Simulation summary

Formula & Symmetry & System & Theory & Remark & Net moment [μB per atom] & expt. \\
\hline
VZr2Se6 & P-31m, trigonal & - & BEEF-vdW & - & 0.12 & - \\
Mg8Ir2MnCu & P422 & - & HSE06 & not the ground state & 0.41 & - \\
SrCu3O4 & Cmmm, orthorhombic & [010] axis strained by -1.5%, remaining dimensions unchanged & TM & - & 0.00 & - \\
Nb2MnVPt4 & Cmmm & - & HISS & - & 0.58 & - \\
Cu3As2O8 & P-1, triclinic & - & vdW-DF-cx & not the ground state & 0.13 & - \\
MnFePt & Imm2, orthorhombic & in the MnFeNi lattice & EV93 & doubtful: the run may have ended in a false, metastable or unconverged electronic or spin state & 0.23 & - \\
Co4FeRu3 & Im-3m, cubic & - & PBEsol+SOC & - & 1.52 & - \\
NbMo2In9 & Fmmm, orthorhombic & - & TASK & - & 0.17 & - \\
BiCrO3 & R-3c, rhombohedral & - & r2SCAN & not the ground state & 0.60 & BiCrO3 (C2/c): saturation moment per atom = 0.01 μB (in a saturating field, approximate weak net moment of antiferromagnet, below 120 K) \\
Fr2MnI2Cl4 & I4/mmm, tetragonal & (001) plane strained biaxially by +1%, remaining dimensions unchanged & HSE06 & - & 0.33 & - \\
L12 FePd3 & - & biaxial ε_∥ = +4.5%, (110) plane & r²SCAN+SOC & - & 1.11 & unstrained FePd3 (Cu3Au type, Pm-3m): saturation moment per atom = 1.06 μB (300 K) \\
V2Co3 & I4/mmm & at 16 GPa & MS-B86bl & - & 0.37 & - \\